## NaAuSe (#139)
r2SCAN+rVV10 results
average volume per atom: 28.8 Å³ per atom